First-principles data

Task: estimate the DFT-PBEsol result for AsSbSTe2 in Cm, No. 8.
Answer: mean distance from the As site to its 6 nearest neighbours 2.939 Å

Q: What does DFT-r2SCAN give for Ta12AlSi5C6 in P-62m, No. 189?
A: The energy of formation is -0.57 eV/atom.

Q: What does DFT-r2SCAN give for NaTaS3 in Pnma (at 3 GPa)?
A: The calculated band gap is 0.00 eV.

Task: estimate the DFT-r2SCAN result for ZnGd3O in R-3m.
Answer: net moment 0.00 μB/atom